pyrite-type GeN2 (space group Pa-3), -0.5% biaxial strain in the (001) plane; GW (G0W0 from PBEsol); theoretical energy gap: 3.8 eV
VCrPt6 (space group P4/mmm), +1.5% biaxial strain in the (001) plane, other dimensions held; HSE; theoretical energy gap: 0.0 eV
Pb2SnSTe2 (space group I4/mmm), at 1.5 GPa; HSE; theoretical energy gap: 0.5 eV
BaAu2SnSeS3 (space group P1); HSE; theoretical energy gap: 1.4 eV
In2Ga2BAs5 (space group I-4m2); GGA-PBEsol (remark: doubtful: it relaxed to a cell whose proportions differ from the given one's by over 8%); theoretical energy gap: 0.0 eV
Sc2MnTeO8 (space group Cmmm), ferromagnetic (110) planes stacked antiferromagnetically; TPSSh; theoretical energy gap: 1.9 eV
AuPd2CuSn2 (space group P3m1), +1% uniaxial strain along [1-100]; GGA-PBEsol; theoretical energy gap: 0.0 eV
MgAgP (space group P4/nmm); GGA-PBEsol; theoretical energy gap: 0.0 eV